When the reaction Ge2H6(g) → GeH3* + GeH3* (dissociative adsorption; the two halves go to facing atoms of two dimer rows) at whichever two nearby dimer atoms give the lowest path (bare Si and bare Si) on clean Si(001)-2×1, strained by +3.0% in its plane (2.51 nm² cell) is calculated with r²SCAN+rVV10 (remark: not checked against measurements; the path was followed in a higher electronic state), the reaction energy (from the separated reactants to the product) is -2.53 eV.

We ran DD-r²SCAN + one-dimensional multiphonon theory with HSE06 coupling on Al_Hf–H_i in monoclinic HfO2 [P21/c] (overall spin moment 1 μB when the defect charge is +1, 0 μB when it is 0) (remark: the same atoms are lower as another defect; the host also self-traps holes; from an extrapolated curve; such values missed their lab check badly, and real capture can be far faster) and found that its direct multiphonon capture cross-section at 300 K (hole capture at charge 0) is 5.4e-15 cm².

When the reaction [C11H19O2]* + RuO4 → [C11H19O2]O2RuO2* at a full inhibitor layer of 2,2,6,6-tetramethyl-3,5-heptanedione (enol) (bound by Hthd + OH* → C11H19O2* + H2O; 1.4 per nm²), less one molecule per cell, on amorphous SiO2 with 4.1 OH per 100 Å² of surface (1.45 nm² supercell) is calculated with r²SCAN+rVV10 (remark: not checked against measurements; one patch of a glass that a learned potential made; other bonds change too; the slab has a lower form), the reaction energy (from the separated reactants to the adsorbed products) is -1.49 eV.

When a Zn atom (bonded to 3 O at 1.91 to 1.95 Å) in InGaZnO4 (amorphous, low density, 4.75 g/cm³) (defect-free, melt-quenched sample 8) is calculated with LAK on r²SCAN geometries (remark: such values missed their lab check; a learned potential made the glass), the quadrupole coupling C_Q of ⁶⁷Zn is 46.3 MHz.

We ran ωB97X-D3(BJ) on gaseous WO2(OH)(OtBu)⁻ (doublet, anion of: (tert-butoxo)(hydroxo)dioxotungsten) and found that its shortest W-O distance (center to ligand) is 1.743 Å, its longest W-O distance (center to ligand) is 1.987 Å, its smallest O-W-O angle is 81 degrees and its largest O-W-O angle is 115 degrees.

When atomic arsenic adsorbed on a freestanding monolayer of gray arsenic is calculated with rev-vdW-DF2, the most stable charge with Fermi level in mid gap is 0.00 e.

When the fragmentation of surface-bound Al(iPr-amd)(CH3)2 into Al(CH3)2 and iPr-amd adsorbates on the (110) face of CoAl (Al/Co-terminated) (iPr-amd: N,N'-diisopropylacetamidinate) is calculated with harmonic transition-state theory on RPBE//rev-vdW-DF2, the log10 of the backward rate constant in s⁻¹ (300 °C, per site at unit coverages) is 8.8 and the log10 of the reaction probability per collision from the gas (300 °C) is -19.7.

When the initial uptake of tetrakis(dimethylamido)hafnium after the inhibitor p-toluidine (100 Pa; a full layer wherever it stays) on bare W(110) vs. amorphous Si3N4, NH2 and NH densities 4.3 and 4.3 nm⁻² (P_prec = 10 Pa) is calculated with transition-state theory on optB88-vdW//r²SCAN+rVV10 (no better than guessing on published processes) (remark: r2SCAN+rVV10 missed its lab check on sticking probabilities; first steps on ideal surfaces, not a film's selectivity; one patch of a glass that a learned potential made; the slab has a lower form; this approach missed its lab check on selectivity), the log10 of the uptake rate on W(110) over that on Si3N4 (150 °C) is -4.6, the log10 of the uptake rate on W(110) over that on Si3N4 (250 °C) is -4.1 and the log10 of the uptake rate on W(110) over that on Si3N4 (350 °C) is -3.4.

We ran PBE0-D3(BJ)/SMD//B3LYP-D4 on the Ge–Ge bond-breaking reaction between water and GeH(GeH3)(SiH3)-GeH3 (a cluster representing SiGe) under aqueous conditions (neat H₂O, direct path not via an adduct, 3 added explicit H₂O) (remark: this method missed its lab check; in ωB97M-V/SMD it lies below a neighboring minimum, so is no barrier from that side) and found that its Gibbs energy of the second transition state relative to the separated reactants (Ge-O breaks and H transfer, 25 °C) is 163.6 kJ/mol.

We ran harmonic transition-state theory on r²SCAN+rVV10//rev-vdW-DF2 on the splitting of an adsorbed H2 molecule into 2 H adatoms on O-precovered Ru(0001), O coverage 11.8 nm⁻² (surface cell area 1.02 nm²) (remark: the same calculation in rev-vdW-DF2 missed its lab check on clean surfaces' barriers; a stray imaginary mode, so a lower structure may lie near) and found that its log10 of the forward rate constant in s⁻¹ (200 °C) is 9.3, its log10 of the forward rate constant in s⁻¹ (300 °C) is 9.4 and its log10 of the forward rate constant in s⁻¹ (400 °C) is 9.4.

We ran r²SCAN on a Si dangling bond (three C back bonds) near the interface of SiO2 with the polar faces of 4H-SiC (0.8 Å into the 4H-SiC from interface 1, the Si face, (0001), of 4H-SiC against SiO2, total charge 0, reaction: Si-Cl + H2O → Si-OH + HCl) (remark: one path at one site in one model; an end point may not be fully relaxed; the path dips below its end; only H's modes are counted, with one too many at the saddle; not checked against measurements) and found that its zero-point correction to the forward barrier (with hydrogen) is -0.002 eV, its zero-point correction to the forward barrier (with deuterium) is -0.001 eV, its zero-point correction to the reverse barrier (with hydrogen) is 0.103 eV, its zero-point correction to the reverse barrier (with deuterium) is 0.073 eV, its zero-point correction to the reaction energy (with hydrogen) is -0.105 eV and its zero-point correction to the reaction energy (with deuterium) is -0.074 eV.

We ran r²SCAN on r²SCAN+rVV10 geometries on a W atom (in Cl4W; bonded to 4 Cl, and to 3 Mo of the surface) of the adsorbed product of the step WCl5 → WCl4* + Cl* on uncovered (110) face of molybdenum (surface coverage 0.89 nm⁻²) (remark: the product may have lower forms) and found that its Bader charge of W (ground state) is 0.96 e, its Bader charge of W (with the core hole, counting its charge) is 0.59 e and its adsorbate's gain of Bader electrons with the core hole (which overstates the charge transfer) is 1.21.

When the removal of one surface atom as AlF3(g) on initially bare Al(110), after adsorbing 4.4 F per nm² (0.90 nm² cell) is calculated with r²SCAN+rVV10 (remark: not checked against measurements; a rebuilt layer, which a real surface needn't reach; an upper bound), the removal energy (at the easiest site found, with any ligands taken from the surface) is 2.30 eV.

We ran HSE06-D3(BJ)//r²SCAN+rVV10 on the reaction N-H* + Ru(C6H6)(chd) → N-Ru(C6H6)(chd·H)* (Ru(C6H6)(chd) = (benzene)(1,3-cyclohexadiene)ruthenium) at a full inhibitor layer of acetylacetone (enol) (bound by Hacac + NH2* → C5H7O2* + NH3; 3.4 per nm²) on a-Si3N4 with an areal density of 4.3 per nm² for NH2 and 4.3 per nm² for NH (1.16 nm² supercell) (remark: not checked against measurements; from a constrained structure, not a true saddle; its edge-sharing tetrahedra may be unusually reactive; one patch of a glass that a learned potential made; the slab has a lower form) and found that its transition-state energy (relative to the separated reactants) is 5.79 eV, its activation barrier (from the adsorbed state) is 6.43 eV and its shift of the transition-state energy by the inhibitor (inhibited less uninhibited surface, each at its best site) is 4.83 eV.

We ran rev-vdW-DF2 on ZrCl4 adsorbed on the bare (111) facet of Rh (adsorbed without dissociation, 1.01/nm²) (remark: the same calculation in r2SCAN+rVV10 missed its lab check) and found that its adsorption energy (negative if bound) is -2.31 eV.

When the reaction in which HO2⁻ in water oxidizes the silicon–silicon bond of the Si model cluster Si(OH)2F-SiH3 (3 additional explicit water molecules, 1 M etchant, stepwise oxidation) is calculated with PBE0-D3(BJ)/SMD//B3LYP-D4 (remark: this method missed its lab check; the change with temperature is unreliable), the log10 of the Eyring rate per bond in s⁻¹ (80 °C, 1 mol/L of etchant) is 8.0.

We ran dielectric-dependent range-separated hybrid r²SCAN on an adatom of Cl on free-standing monolayer 1T-SnS2 and found that its most stable charge with Fermi level in mid gap is 1 e, its highest stable charge is 1 e and its lowest stable charge is -1 e.

When Se_N at the ESF on the (0001) plane in GaN [P63mc] (in the q = +1 charge state) is calculated with r²SCAN (remark: not checked against measurements), the segregation energy (on the site nearest the fault plane, negative if bound, from the side of the polar fault on which the guest's energy is lower) is 0.129 eV and the segregation energy (on the lowest site near the fault, negative if bound, from the side of the polar fault on which the guest's energy is lower) is -0.027 eV.

We ran r²SCAN-D4//ωB97X-D3(BJ) on gaseous Mg(OH)(OMe) (name: hydroxo(methoxo)magnesium) (remark: not checked against measurements) and found that its vertical ionization energy is 9.05 eV, its adiabatic ionization energy is 8.89 eV, its adiabatic electron affinity is 0.49 eV and its anion vertical detachment energy is 1.04 eV.

When an amorphous ternary oxide containing indium and zinc in a mole ratio of 1 to 1 (pristine structure) is calculated with HSE06 ΔSCF on r²SCAN geometries (remark: such values missed their lab check; a learned potential made the glass), the change in the mean binding-energy difference O 1s less Zn 2p (relative to crystalline ZnO, highest of 4 quenched samples) is -0.41 eV and the scatter (1σ) of the change in the mean binding-energy difference O 1s less Zn 2p (over 4 quenched samples) is 0.06 eV.

When gaseous In(OiPr) (name: isopropoxoindium) is calculated with binary-encounter-Bethe (BEB) theory on Hartree-Fock orbitals with an ωB97M-V threshold (remark: not checked against measurements), the electron-impact ionization rate coefficient (Maxwellian electrons, kT = 2 eV) is 4.8e-16 m³/s, the electron-impact ionization rate coefficient (Maxwellian electrons, kT = 3 eV) is 3.3e-15 m³/s, the electron-impact ionization rate coefficient (Maxwellian electrons, kT = 5 eV) is 1.9e-14 m³/s and the electron-impact ionization rate coefficient (Maxwellian electrons, kT = 10 eV) is 9.4e-14 m³/s.

We ran rev-vdW-DF2 on CH2CC adsorbed on Al/Ir-terminated IrAl(110) (remark: this method missed its lab check) and found that its formation energy (against CH4(g) and H2(g)) is 4.00 eV.

When the gas-phase dissociative ionization e⁻ + TeMe(NHMe) → Te(NHMe) + CH3⁺ + 2 e⁻ is calculated with B2GP-PLYP-D3(BJ)//ωB97X-D3(BJ) (remark: not checked against measurements), the thermochemical threshold energy at 0 K is 11.83 eV.

When V_O–V_O in rhombohedral LaAlO3 [R-3c] (most favourable atomic arrangement for each defect charge) is calculated with HSE (remark: rough, as the host's stress is far from linear; the supercell may bias an open shell's anisotropy; not checked against measurements), the change in formation energy at a hydrostatic volume change of -1.5% (charge +1, Fermi level at the valence band top) is -28 meV, the change in formation energy at a hydrostatic volume change of +1.5% (charge +1, Fermi level at the valence band top) is 15 meV, the change in formation energy at +2% biaxial strain in the (001) plane (charge +1, Fermi level at the valence band top) is 72 meV, the change in formation energy at -1% strain under uniaxial stress along [100] in the most favourable orientation (charge +1, Fermi level at the valence band top) is 63 meV and the change in formation energy at +1% strain under uniaxial stress along [100] in the most favourable orientation (charge +1, Fermi level at the valence band top) is 36 meV.

We ran ωB97M-V//ωB97X-D3(BJ) on the gas-phase dissociation Sn(NHMe)(NEtMe)⁻ → Sn(NHMe) + NEtMe⁻ (remark: not checked against measurements) and found that its dissociation energy at 0 K is 2.31 eV.

When wurtzite Al0.67Sc0.33N co-doped with Ca (2.08% of cation sites) and Si (2.08% of cation sites) (zero stress, one Al30Sc16SiCaN48 special quasirandom structure (SQS)) is calculated with r²SCAN, the static permittivity perpendicular to c (at fixed strain) is 9.59 and the static permittivity along c (at fixed strain) is 13.02.